calcite-type AlBO3 (R-3c) by DFT (r2SCAN) => formation enthalpy -2.96 eV atom⁻¹
KLi2AsSe4 (I-42m) by r2SCAN+rVV10 => formation enthalpy -0.90 eV atom⁻¹